DFT results

A (100) slab of tetragonal C2HfTa (P4/nmm) (slab thickness = 9.6 Å) was studied in optB88-vdW, where its density of states N(E) averaged over approximately E_F ± 0.2 eV equals 0.367 states/eV per atom. Within optPBE-vdW, the (110) surface of Ce2AuP2O (C2/m) (3.9 Å film) is found to have a WF of 3.4 eV. A neutral Mo vacancy (VMo) (next to 10 Mo and 4 Ta) in rhombohedral Mo5Ta2 (R-3m) (supercell of 28 atoms) was studied in DFT-LDA, where its density of states N(E) averaged over approximately E_F ± 0.4 eV equals 0.626 states/eV per atom. The (100) surface of Mg2Au3Ag4 (C2/m) (8.7 Å film) was studied in DFT-LDA, where its density of states N(E) averaged over approximately E_F ± 0.2 eV equals 0.299 states/eV per atom.